Computed values

We ran r²SCAN-L on the Cd_Mg defect (6-fold site) in CaMg₄Rh (Pmma) (1 out of 16) (remark: doubtful: it includes the strain energy of another functional's geometry) and found that its energy of substitution is 0.00 eV.
We ran hybrid DFT (HSE06) on the Cu_Mg defect in Ca₂MgO₃ (P-3m1) (1 out of 4) and found that its energy of substitution is 4.56 eV.
We ran r²SCAN+rVV10+SOC on the La_Y defect (site 3 of 3) in Y₅ScN₆ (C2/m) (1 out of 15) and found that its energy of substitution is 1.62 eV.
We ran SOGGA11 on the Sn_Al defect (site 1 of 3) in Ca₂IrPt₃Al₄ (C222) (1 out of 12) (remark: doubtful: it includes the strain energy of another functional's geometry) and found that its energy of substitution is 0.80 eV.
When the Fe_Pt defect in Rh₂PtNi (P4/mmm) (1 out of 8) is calculated with MACE-MPA-0 (machine-learned potential), the energy of substitution is -0.04 eV.
We ran PET-OMAD-S (machine-learned potential) on Mo substituting for Ta in TaGe2 (P3212) (1 in 9) and found that its energy of substitution is 0.38 eV.
We ran DFT (PBEsol) on the Si_Al defect in Zr₅Cu₂Al (C2/m) (1 out of 4) (remark: doubtful: it relaxed to a cell whose proportions differ from the given one's by over 8%) and found that its energy of substitution is -0.54 eV.
We ran hybrid DFT (HSE06) on the Si_Ge defect in Hf₃Ti₂Ge₃ (P6₃/mcm) (1 out of 12) and found that its energy of substitution is -0.16 eV.
We ran DFT (LDA) on the Pb_In defect (site 2 of 2) in cadmium indium selenide (CdIn₂Se₄) (Fmm2) (1 out of 8) (remark: doubtful: it includes the strain energy of another functional's geometry) and found that its energy of substitution is 1.27 eV.
We ran DFT (PBEsol) on Mn substituting for Co in CoSn2 (I4/mcm) (1 in 8) and found that its energy of substitution is 0.38 eV.
We ran hybrid DFT (HSE06) on the Zr_Au defect in Pd₂Au (I4/mmm) (1 out of 9) (remark: doubtful) and found that its energy of substitution is -4.32 eV.
When the In_Sn defect in SnTe₃ (P4/mmm) (1 out of 8) is calculated with WC (remark: doubtful: it includes the strain energy of another functional's geometry), the energy of substitution is 0.06 eV.
We ran hybrid DFT (HSE06) on the S_Sb defect (site 6 of 8) in In₃GaSb₄ (Cm) (1 out of 24) (remark: doubtful) and found that its energy of substitution is 0.01 eV.
We ran hybrid DFT (HSE06) on the Ga_Pb defect in PbCdSn₂Te₄ (P2/m) (1 out of 4) (remark: doubtful: it includes the strain energy of another functional's geometry) and found that its energy of substitution is 0.67 eV.
When Si substituting for Au in delta-AuSn (P63/mmc) (1 in 16) is calculated with SG4 (remark: doubtful: it includes the strain energy of another functional's geometry), the energy of substitution is 0.86 eV.
When the Na_Zr defect in HfZrB₄ (P6/mmm) (1 out of 4) is calculated with r²SCAN+D3(BJ)-ATM, the energy of substitution is 4.46 eV.